Computed values

We ran r2SCAN on V3OsN (Pm-3m) and found that its V/N is 11.8 Å³/atom.
When Sc4Zr2SiS5 (C2/m) is calculated with r2SCAN, for the best-conducting or the mean polarisation (remark: above a zero of ε1 at 2.21 eV that is too damped to count), the energy of the first plasmon for the polarisation of highest conductivity or averaged over polarisations is 19.32 eV.
When ordered CuIn0.5Ga0.5O2 (P-3m1) is calculated with DD-r2SCANH with spin-orbit coupling, the calculated bandgap is 2.34 eV.
We ran r2SCAN on Ba3ScBiSb2 (C2/m) and found that its V/N is 42.6 Å³/atom.
We ran r2SCAN on the (10-11) surface of Ge3N4 (P31c) and found that its surface energy is 1.93 J m-2.
We ran r2SCAN on BaCo2Ge2 (I4/mmm) and found that its crystallographic density Dx is 6.59 g/cm3, its energy relative to the most stable decomposition products is 53 meV atom⁻¹, its E_coh is 4.18 eV/atom and its electronic DOS g(EF) is 0.29 per eV per atom.
We ran HSE06 on K4PbGe3 (P-43n) and found that its calculated bandgap is 1.35 eV.
When LiCo3Ni4Si14 (R3) is calculated with r2SCAN, the V/N is 12.3 Å³/atom.
We ran r2SCAN on the (11-1) surface of Y4ZrRuRhN (C2) and found that its surface energy is 1.40 J m-2.
When CdZnBr4 (I41cd) is calculated with HSE06, the calculated bandgap is 4.14 eV.
We ran HSE06 with spin-orbit coupling on BiCO3 (R3m) and found that its proportion of conduction band edge spin polarization along one axis, HSE06 hybrid functional is 60 %, its CBM spin splitting (HSE06) is 102 meV, its HSE06+SOC band gap is 2.27 eV, its fraction of the valence-band-edge spin texture along a single axis (HSE06) is 99 %, its HSE06 spin-splitting energy ΔE at the VBM is 87 meV and its HSE06 linear spin-splitting constant α_VBM is 0.38 eV Å.
We ran r2SCAN on FeNiPtCu (Pmmm) and found that its enthalpy of formation is -0.17 eV/atom.
When PrNiIn4 (Cmcm) is calculated with r2SCAN (remark: 4f moments left out), the net spin moment is 0.00 μB/atom.
When Ga3OCl5 (P-1) is calculated with r2SCAN+rVV10, the enthalpy of formation is -1.40 eV/atom.
We ran r2SCAN+rVV10 on the (010) face of Ba2CeS4 (Pbam) and found that its surface energy is 0.70 J m-2.
We ran r2SCAN on the (110) face of Cr4C3N (Fmm2) (spin-paired calculation) and found that its work function φ is 4.17 eV.